Q: What does HSE06 (partly with r²SCAN force constants) + T-matrix and Boltzmann transport give for C-site Fe in 3C-SiC (space group F-43m) (defect charge +2, 2S = 2, off-center Fe (vacancy-interstitial-like geometry), phonon-carrier scattering not included) (remark: the same calculation in r2SCAN missed its lab check on dopants that give free carriers; the defect's scattering is probably a little low; leaves out scattering by the defect's spin or reorientation; may not be converged in the phonon mesh; from a small supercell, whose images affect the defect strongly)?
A: The critical defect density nc for a 10% loss of lattice thermal conductivity (LTC) at room temperature is 1.9e+18 cm⁻³ and the critical defect density nc for a 50% loss of lattice thermal conductivity (LTC) at room temperature is 3.9e+19 cm⁻³.